First-principles data

Formula & Symmetry & Functional & Result \\
\hline
La$_{6}$Sb$_{2}$Se$_{3}$S & C2/m & r2SCAN+rVV10 & plasma energy 2.95 eV; root-mean-square Fermi velocity 4.73 ×10⁵ m/s; resistivity–mean free path product (ρλ) 28.3 ×10⁻¹⁶ Ω m²; smallest intraband plasma frequency 2.74 eV; maximum plasma frequency 3.07 eV; ρλ along the most favorable axis 26.8 ×10⁻¹⁶ Ω m² \\
K$_{2}$SrHfTe$_{4}$ & P2/m & r2SCAN+rVV10 & electron density-of-states effective mass 1.4 mₑ; conduction-band effective DOS at 300 K 4.2e+19 per cm³; energy distance from the lowest conduction band to the next 1.03 eV; effective mass of a hole (m*$_{h}$) 0.42 mₑ; hole DOS mass m$_{dh}$ 0.59 mₑ; valence band effective density of states N$_{v}$ at 300 K 1.1e+19 per cm³ \\
Ca₃YMn₄O₁₂ & Pm, #6 & r2SCAN+U & single-crystal elastic constant C44 121 GPa; single-crystal elastic constant C55 76.5 GPa; single-crystal elastic constant C66 106 GPa; single-crystal elastic constant C15 5.1 GPa; single-crystal elastic constant C25 -1.8 GPa; single-crystal elastic constant C35 3.6 GPa \\
LaRh$_{6}$SiSb$_{3}$ & P$\bar{6}$m2 & r²SCAN & Si 3p electron count per atom (filled states) 2.6; mean energy of the filled silicon 3p states measured from the Fermi level -4.56 eV; Sb 5s electron count per atom (filled states) 1.5; mean energy of the filled antimony 5s states measured from the Fermi level -10.58 eV; Sb 5p electron count per atom (filled states) 3.2; mean energy of the filled antimony 5p states measured from the Fermi level -4.47 eV \\
Sr$_{2}$Au$_{15}$In$_{2}$ & R$\bar{3}$m & r²SCAN & imaginary part of the dielectric constant due to interband transitions at 0.5 eV 119; imaginary part of the dielectric constant due to interband transitions at 0.75 eV 60; imaginary part of the dielectric constant due to interband transitions at 1 eV 38; imaginary part of the dielectric constant due to interband transitions at 1.25 eV 24; imaginary part of the dielectric constant due to interband transitions at 1.5 eV 17; imaginary part of the dielectric constant due to interband transitions at 2 eV 10 \\
K$_{3}$USb$_{2}$Se$_{6}$ & C2/m & r2SCAN+rVV10 & mean atomic volume 29.5 Å³ per atom \\
Zr$_{6}$CoPd & I4/mmm & r²SCAN & V$_{zz}$ at the Co nucleus -3.84 ×10²¹ V/m²; EFG asymmetry parameter η at the Co site 0.00; Co NQCC (absolute value) 39.0 MHz; highest Co NQR frequency 8.35 MHz; V$_{zz}$ at the Pd nucleus -1.32 ×10²¹ V/m²; EFG asymmetry parameter η at the Pd site 0.00 \\
K2NaInCl6 & P21/c & r2SCAN+rVV10 & electron band mass 0.77 mₑ \\
Pt6InBi & P4/mmm & r²SCAN & average Pt Bader charge -0.37 e; average In Bader charge 1.15 e; average Bi Bader charge 1.07 e \\
Mg$_{2}$Pd$_{4}$BiSb & R$\bar{3}$m & r²SCAN & real permittivity ε′ at 633 nm 3.9; imaginary part of the relative permittivity at 633 nm 18 \\
AuBe$_{12}$ & I4/mmm & r²SCAN & mean atomic volume 8.8 Å³ per atom \\
RhPt$_{5}$Sn$_{2}$ & Pbam & r²SCAN & electronic density of states N(E$_{F}$) with SO coupling 0.48 per eV per atom \\